Compound  Space group  System  Functional  Remark  Result  experiment
GeSi5  R3  neutral germanium-on-silicon antisite (site 6 of 6), 48-atom simulation cell  HSE06  -  calculated largest gap near E_F 0.890 eV; calculated occupied-unoccupied gap 0.890 eV  -
FrY2F7  Cmmm  -  HSE06  -  calculated largest gap near E_F 8.474 eV; calculated occupied-unoccupied gap 8.474 eV  -
V2CdBr6  -  sheet  PBEsol  -  calculated largest gap near E_F 0.964 eV; calculated occupied-unoccupied gap 0.964 eV  -
scheelite-type LuVO4  I4_1/a  -  r2SCAN  -  calculated largest gap near E_F 2.902 eV; calculated occupied-unoccupied gap 2.902 eV  LuVO4 (I41/amd): band gap = 3.8 eV (single crystal)
HgZn5Te6  R3  bromine at the tellurium position (site 2 of 4), sublattice concentration 1/12  HSE06  doubtful: this method may have relaxed the cell to another structure than the given one  calculated largest gap near E_F 1.451 eV  -
9R perovskite BaSiO3  -  nickel at the silicon position (site 1 of 2), 8.33% Ni doping  r²SCAN+rVV10+SOC  doubtful  calculated largest gap near E_F 2.470 eV  -
Sc5Al3N8  P-4  neutral interstitial oxygen atom, 32-atom simulation cell  HSE06  -  calculated largest gap near E_F 3.664 eV; calculated occupied-unoccupied gap 3.664 eV  -
ScIn6GaN8  C2/m  neutral scandium-on-indium antisite (site 3 of 3), 32-atom simulation cell  mBEEF  -  calculated largest gap near E_F 0.753 eV; calculated occupied-unoccupied gap 0.753 eV  -